Simulation summary

[r2SCAN on HSE06 geometries] HfZrO4 (Pc), Ga on Hf's site next to La on Hf's site, polar orthorhombic phase, Hf and Zr in alternate (001) planes, charge -1, spin 1/2, about C1 symmetry (remark: this charge is never the stable one): spin population summed over all Ga atoms = -0.01 electrons, spin population summed over all Hf atoms = -0.01 electrons, spin population summed over all La atoms = 0.02 electrons, spin population summed over all O atoms = 1.00 electrons, spin population summed over all Zr atoms = -0.01 electrons
[DFT-HSE06] wurtzite gallium nitride, (Mn_Ga–S_N) defect complex, charge +1, spin 2, about Cs symmetry: spin population summed over all Ga atoms = 0.09 electrons, spin population summed over all Mn atoms = 3.77 electrons, spin population summed over all N atoms = 0.07 electrons, spin population summed over all S atoms = 0.07 electrons